{"compound": "C3 Ta1 Ti1 V1", "space_group": "Imm2", "method": "DFT (r2SCAN)", "volume [Å³ per atom]": 10}
{"compound": "Mo1 N4 Ru2 V1", "space_group": "P3m1", "method": "DFT (PBEsol)", "volume [Å³ per atom]": 9}
{"compound": "Ba2 O5 Pd3", "space_group": "Cmmm", "system": "pressure: 5 GPa", "method": "MACE-MPA-0 (machine-learned potential)", "volume [Å³ per atom]": 16}
{"compound": "μ-Nb₆Co₇", "space_group": "R-3m", "system": "-2% uniaxial deformation along [0001]", "method": "DFT (PBEsol)", "volume [Å³ per atom]": 13}